Computed values

At the LAK on r2SCAN geometries level, an O atom (bonded to 1 In, 1 Ga and 2 Zn at 1.90 to 2.19 Å) in amorphous InGaZnO<sub>4</sub> (defect-free quenched configuration #1) (remark: such values missed their lab check; a learned potential made the glass) shows an electric quadrupole coupling constant C_Q of the O-17 nucleus of 2.25 MHz.